Computed values

| Formula | Case | Theory | Remark | Transition level above valence band of bixbyite In2O3 (+3/+2) [eV] |
|---|---|---|---|---|
| O vacancy plus 2 extra H atoms near the interface between (001)-oriented bixbyite In2O3 and an amorphous Al2O3 overlayer | z = 0.1 Å into amorphous Al2O3, with z = 0 at interface 1 | r2SCAN | one site in one model; one charge is only metastable; the passivant doesn't stay bonded at the defect; includes a wider rearrangement of the stack; its depth differs with its charge; the same calculation in HSE06 missed its lab check | 1.77 |